Task: estimate the GGA-PBEsol result for Pd4Mn4Ge in #139 (on the lattice of Ag4Pd4Ge).
Answer: lowest optical phonon frequency at Γ (imaginary shown as negative) 84.91 cm⁻¹

Task: estimate the GGA-PBEsol result for BeCs4Sb2 in #166.
Answer: lowest optical phonon frequency at Γ (imaginary shown as negative) 24.75 cm⁻¹, mean electronic dielectric constant ε∞ 5.203 and long-wavelength refractive index n∞ averaged over polarisation directions 2.281